Computed values

Crystal, Symmetry, Case, Theory, Remark, Result
AlI3 adsorbed on Al/Ir-terminated IrAl(110) precovered with 7.8 Cl per nm², -, 1.02 nm² cell, rev-vdW-DF2, "this method missed its lab check on clean surfaces; the layer rearranges into a higher form than its reference, and a lower one may exist", ΔE_ads (negative for stable adsorption) -0.72 eV
amorphous Si3N4 surface terminated with 4.3 NH2 and 4.3 NH per nm², -, "etch step (*N)2(*NH)SiF + HF(g) + H2O(g) → (*N)(*NH)SiF2 + *NH + H2O(g) (HF breaking the Si-N back bond (to *N), with H2O as the proton's relay), at the Si that starts bonded to F at 1.61, N at 1.70, N at 1.78 and N at 1.82 Å, whose 1.78 Å bond breaks, 1.16 nm² cell", HSE06-D3(BJ)//r2SCAN+rVV10, "r2SCAN+rVV10 missed its lab check on barriers; a lower path may exist; its edge-sharing tetrahedra may be unusually reactive; one patch of a glass that a learned potential made; one site of one small amorphous model; the surface is metastable, as it has a lower form", intrinsic activation barrier (referenced to the adsorbed reactants) 1.64 eV; saddle-point energy relative to the separated-reactant asymptote 0.34 eV; energy barrier for the back reaction from the adsorbed product complex 2.10 eV
"SiO2(101) (α-cristobalite, single SiOH: 4.9 nm⁻²)", -, "C atom (in C6H19N3OTa; bonded to 3 H and N; one of 6 alike) of the adsorbed product of the step O-Ta(NMe2)4* + H2O → O-Ta(NMe2)3(OH)* + HNMe2 (earlier: Ta(NMe2)5 binds at O-H and loses NMe2 as HNMe2), coverage 0.61 per nm²", PBEsol ΔSCF on r2SCAN+rVV10 geometries, not checked against measurements; the product may have lower forms, core-level C 1s binding-energy shift (relative to C bonded to 3 H and N in gaseous Ta(NMe2)5) 0.60 eV
monoclinic hafnium zirconate (HfZrO4), Pc, "substitutional Sb impurity at the Hf site (Sb(Hf)), polar orthorhombic phase, Hf and Zr in alternate (001) planes, charge -2, spin 1/2, about C1 symmetry, nucleus: Zr with 7 O at 2.13 to 2.35 Å, with the most spin", r2SCAN on HSE06 geometries, "not checked against measurements; this charge is never the stable one; a lower, rearranged state exists; the sign means little, as η is near 1", ⁹¹Zr quadrupole coupling constant CQ -24.2 MHz
amorphous Ti42Si8N50 with one Ti atom replaced by Al, -, mean over sites, RPBE on r2SCAN geometries, not checked against measurements; a learned potential made the glass; other atoms move most in some hops; some hops differ from the host atom's; sites were chosen for an easy hop of the host's atom, "difference in vacancy-mediated diffusion activation energy from Ti self-diffusion, taken as barrier difference less vacancy binding energy -0.74 eV"
interstitial Rh in amorphous HfSiO4, -, "charge -1, Fermi level at mid-gap, mean over cells' lowest sites", DD-PBE0 on r2SCAN geometries, not checked against measurements; a learned potential made the glass, insertion energy relative to an isolated Rh atom -0.76 eV
neutral Ar atom interacting with a neutral K atom in vacuum, -, "lowest electronic state found, spin-unrestricted", scalar-relativistic r2SCAN, -, Nα − Nβ at R = 1.3 Å 1; Nα − Nβ at R = 1.4 Å 1; Nα − Nβ at R = 1.5 Å 1; Nα − Nβ at R = 1.6 Å 1; Nα − Nβ at R = 1.8 Å 1; Nα − Nβ at R = 2 Å 1
monoclinic gallia (Ga2O3), C2/m, "[010](-201) slip, between atomic planes 1.07 Å apart, axes b < c < a", DFT-r2SCAN, -, "length of the slip vector, b 3.040 Å"
gas-phase bond fission of GeH2(OH)2 yielding GeH(OH)2 + H, -, -, B2GP-PLYP-D3(BJ)//ωB97X-D3(BJ), not checked against measurements, "bond strength (BDE, 0 K) 3.45 eV"
SiH4 adsorbed on bare IrO2(110), -, "coverage 0.83 per nm², reacted: split into SiH2 (on Ir and O), H (on O) and H (on Ir), 2 Si-H bonds opened", RPBE, the same calculation in r2SCAN+rVV10 missed its lab check; the thin slab distorts; other products may be lower, adsorption energy of the reacted state relative to the gas-phase molecule (negative if exothermic) -3.53 eV
W(001)/orthorhombic Hf0.5Zr0.5O2/W(001) stack with 6.0 extra O atoms per nm², -, W atom (bonded to 2 O at 2.00 to 2.29 Å and 7 W at 2.65 to 3.10 Å; in the electrode's outer plane that the polarization points towards) in a stack, r2SCAN ΔSCF, "atoms' shifts narrowly missed their lab check; one small model of the interface; the stack has a lower, rebuilt form", "binding energy of the tungsten 4f7/2 core level from the Fermi energy, calibrated using one experimental line 31.10 eV; shift in W 4f binding energy from its average over the electrode's interior tungsten atoms 0.12 eV"
"process e⁻ + RuCl(OH) → RuCl + OH⁻ (dissociative attachment, gas phase)", -, -, ωB97M-V//ωB97X-D3(BJ), not checked against measurements, thermochemical threshold Eth(0 K) 1.92 eV
10-cation-layer free-standing (0001) slab of hexagonal wurtzite AlN (P63mc), -, "2×2 cell, with 3 × (F⁻ added on the positive face and H⁺ added on the negative face) per 33 Å² cell", r2SCAN+rVV10, not checked against measurements, "avg. cation Bader charge, cation layer no. 1 from positive polar face 2.44 e; avg. cation Bader charge, cation layer no. 2 from positive polar face 2.41 e; avg. cation Bader charge, cation layer no. 3 from positive polar face 2.41 e; avg. cation Bader charge, cation layer no. 4 from positive polar face 2.41 e; avg. cation Bader charge, cation layer no. 5 from positive polar face 2.41 e; avg. cation Bader charge, cation layer no. 6 from positive polar face 2.41 e"
iridium deposition via IrH(PF3)4(g) + 1/6 CH3CH(CH3)OH(g) → Ir(s) + 4 PF3(g) + 1/2 CH4(g) + 1/6 H2O(g), -, -, CCSD(T) with measured sublimation enthalpies, -, ΔH_298K for the reaction 2.24 eV
OH-terminated amorphous Al2O3 (7.2 OH nm⁻²), -, "reaction O-H* + MoO2Cl2 → O-MoO2Cl* + HCl at a full inhibitor layer of trichloro(propyl)silane (bound by Si(nPr)Cl3 + H* → SiC3H7Cl2* + HCl; 2.7 per nm²), less one molecule per cell,, 1.11 nm² cell", ωB97M-V//r2SCAN+rVV10, not checked against measurements; a higher saddle may lie on the way; one patch of a glass that a learned potential made; the slab has a lower form, ΔE‡ relative to the separated reactants -0.27 eV; ΔE‡ (from the adsorbed state) 0.86 eV
polar orthorhombic (Pca21) HfO2 with Ce on 6.25% of the cation sites, -, "(111) film at 0% biaxial strain, one quasi-random Hf30Ce2O64 cell, uniform polarization reversal with the polar and spacer layers swapping roles", r2SCAN+rVV10, not checked against measurements; another path to the same state is lower, barrier height for polarization switching 86.0 meV per formula unit
first transition state in the aqueous cleavage of the Si-O bond of Si(OSi(OH)3)2(OH)-OSi(OH)3 (a cluster model of SiO2) by HF with H3O⁺, -, "3 further explicit waters, etchant at 1 mol/L, its parts already together, associative path; at this point: Si-F forms and H transfer", B3LYP-D4/C-PCM, -, "silicon–oxygen separation along the bond to the leaving group 1.634 Å; unsigned wavenumber of the imaginary mode 183 cm^-1; r(Si–F, forming) 2.115 Å; angle between the incoming and leaving groups at the reaction center 83 °"
[Hf(HO2)2(OH)2(H2O)2] species in an aqueous medium, -, "distorted pentagonal bipyramidal, singlet, ligand bound by 2 O and 1 OH, protonated at O and coordinated O; ligand, in any protonation state: peroxide", B3LYP-D4/C-PCM with no outer waters, -, harmonic frequency of the highest-energy normal mode 3843 cm^-1
cyclo[CH(SiCl2)CHCHCHCH]* → cyclo[CH(SiCl)CHCHCHCH]* + Cl* on the Si-terminated (10-12) surface of TaSi2, -, -, RPBE//rev-vdW-DF2, -, activation energy from the adsorbed reactant 0.41 eV
dissociation of adsorbed CH2OH into adsorbed HCHO and H on Mo(110), -, -, rev-vdW-DF2, not checked against measurements, reaction energy with each species adsorbed separately -1.24 eV
InGaZnO4 in the amorphous phase, -, "In atom (bonded to 4 O; 3.15 Å from the defect) at interstitial H (charge -1; as H on metal; nearest metals In at 1.8 Å, In at 1.8 Å, Ga at 2.7 Å, Ga at 3.1 Å and In at 3.2 Å)", DFT-r2SCAN, "such values missed their lab check, which had only other elements; a learned potential made the glass; usually not the lowest form at this charge", ¹¹⁵In C_Q -165 MHz; quadrupole asymmetry parameter η 0.54
amorphous indium gallium zinc oxide with an atomic ratio of In:Ga:Zn = 5:1:6, -, "O atom (bonded to 2 In and 2 Zn at 1.97 to 2.33 Å), defect-free, quenched sample 2", r2SCAN with semicore states, "such values missed their lab check; a learned potential made the glass; the sign means little, as η is near 1", ¹⁷O quadrupole coupling C_Q (eQV_zz/h) 2.15 MHz
cubic germanium (Ge), Fd-3m, "under a constant hydrostatic pressure of 4 GPa, in shear on (111) along [11-2], other stresses relaxed, stress and strain counted from the hydrostatic state", DFT-r2SCAN, -, volume strain εV under 21% applied shear strain -1.0 %; volume strain εV under 24.5% applied shear strain -1.4 %; volume strain εV under 28% applied shear strain -1.9 %; volume strain εV under 31.5% applied shear strain -2.5 %; volume strain εV under 35% applied shear strain -3.3 %
hexagonal cobalt metal (Co), P6_3/mmc, "free-standing (0001) slab, 0.4 nm thick,, 2 atomic layers, 300 K, current along [11-20]", r2SCAN on rescaled PBEsol geometries, not checked against measurements, "ballistic conductance per unit width 5.62 G₀/nm; ballistic conductance per unit cross-sectional area 1.09 ×10¹⁵ S/m²; ballistic conductance per unit area relative to bulk 1.03; relative conductivity σ/σ_bulk (constant-τ approximation, same τ for both) 1.16; ratio of majority-spin to total ballistic conductance 56 %"
Si(100)-2×1 with both atoms of every dimer capped by a single H, -, "reaction Si-H* + InMe3 → Si-InMe2* + CH4 (ligand exchange on a hydrogen-ended surface), 1.18 nm² cell", transition-state theory on RPBE//r2SCAN+rVV10, not checked against measurements, "log₁₀ of the rate of crossing the barrier from the gas, per free site, in s⁻¹, at p = 1 Torr and T = 100 °C -19.9; log₁₀ of the rate of crossing the barrier from the gas, per free site, in s⁻¹, at p = 1 Torr and T = 200 °C -15.7; log₁₀ of the rate of crossing the barrier from the gas, per free site, in s⁻¹, at p = 1 Torr and T = 300 °C -12.9; log₁₀ of the rate of crossing the barrier from the gas, per free site, in s⁻¹, at p = 1 Torr and T = 400 °C -10.9"
β-ZrF4(100), -, "reaction Zr* + 4 F* + 4 SiI4(g) → Zr vacancy + ZrI4(g) + 4 SiFI3(g) at a top Zr atom (originally bonded to 6 F), 1.54 nm² cell", HSE06-D3(BJ)//r2SCAN+rVV10, r2SCAN+rVV10 missed its lab check on which materials etch, "overall reaction energy, normalized per atom removed 2.34 eV"
gaseous HfCl3(OSiMe3)⁻, -, "doublet, anion of: trichloro(trimethylsiloxo)hafnium", ωB97X-D3(BJ), -, widest Cl–Hf–O angle 143 °
AlCl3/θ-CuAl2(001) (Al-terminated), -, -, detailed balance with unit sticking on rev-vdW-DF2, this method missed its lab check on binding energies, log10 of the desorption rate constant in s⁻¹ at 200 °C -2.4; log10 of the desorption rate constant in s⁻¹ at 300 °C 0.8; log10 of the desorption rate constant in s⁻¹ at 400 °C 3.0
gas-phase ion-pair formation e⁻ + Si(NEtMe)(OMe)2 → Si(OMe)2⁺ + NEtMe⁻ + e⁻, -, -, ωB97M-V//ωB97X-D3(BJ), not checked against measurements, thermochemical threshold Eth(0 K) 9.78 eV
amorphous oxide of In and Zn in the atomic ratio 1:1, -, "H atom (of a hydroxyl; nearest O at 0.986 and 1.74 Å; its O has In at 2.16 Å (which has 6 O), In at 2.18 Å (5 O)) at interstitial H (charge -1; as a hydroxyl; nearest metals In at 2.6 Å, In at 2.6 Å, Zn at 2.7 Å, In at 2.7 Å and In at 2.9 Å)", DFT-r2SCAN, "such values missed their lab check, which had only other elements; a learned potential made the glass; it may ionize in a larger cell; metals trap two of the electrons, and in HSE06 such forms are almost never as stable as charge +1", C_Q (e²qQ/h) of ²H 0.235 MHz; quadrupole asymmetry parameter η 0.07
CH3C(C)CHC adsorbed on Ru(0001) precovered with 11.8 O per nm², -, 1.02 nm² cell, optB88-vdW//rev-vdW-DF2, the same calculation in rev-vdW-DF2 missed its lab check on clean surfaces, formation energy referenced to gas-phase CH4 and H2 5.78 eV; adsorption energy penalty vs. the clean surface (positive = weaker binding) 1.86 eV
OH-terminated amorphous HfO2 (6.7 OH nm⁻²), -, "(cyclopentadienyl)tris(dimethylamido)zirconium adsorbed, 1.19 nm² cell", HSE06-D3(BJ)//r2SCAN+rVV10, not checked against measurements; includes a rearrangement of the surface; one patch of a glass that a learned potential made, ΔE_ads for the molecularly adsorbed state (negative = stable) -1.75 eV